Simulation summary

Formula & Space group & Functional & Theoretical direct band gap [eV] & Crystal density [g/cm³] \\
\hline
LiMnPd2O4 & Cccm & HSE06 hybrid DFT & 2.94 & 6.16 \\